Calculated properties

hydrogenated amorphous silicon, with 10% H (modelled as H12Si108), reaction Si-H + HBr → Si-Br + H2 of one molecule with one Si-H bond, at one 1.5 Å bond picked as typical, with the attacked Si bonded to H at 1.50, Si at 2.33, Si at 2.35 and Si at 2.48 Å, and the leaving H to 1 Si, in the product by r2SCAN+rVV10 (remark: a learned potential made the glass) → distance from the attacked Si to the molecule's Br 2.27 Å